* one H$_{2}$ molecule on free-standing trigonal-prismatic (1H) monolayer MoS$_{2}$ with a single-ring pore of three Mo and three S columns, chemisorbed: RPBE-D3(0) on r2SCAN+rVV10 geometries (remark: one such state, which may not be the lowest) largest antiparallel local magnetic moment (magnitude, within the PAW sphere) 0.23 Bohr magnetons, magnitude of the largest atomic moment in its PAW sphere 0.23 Bohr magnetons